Simulation summary

r2SCAN+rVV10 gives La₄GeAsSe₂(001) in P2/m (half a plane of La termination above AsSe, 2 La and GeSe) a work function φ of 2.35 eV.
r2SCAN predicts that Fe₅Al₂Si(101) in I4/mmm (half a plane of Fe termination above Al, Fe and Fe) has a work function φ of 4.42 eV.
r2SCAN predicts that the (01-12) surface of MgB9N in R-3m (ending in Mg (out of MgN) over N (out of MgN) and B) has a work function φ of 4.28 eV.
r2SCAN predicts that La₄IrO₇(302̄) in C2/m (2 O (out of La₂IrO₇) termination above La, LaIrO₄ (out of La₂IrO₇) and La) has a work function φ of 3.49 eV.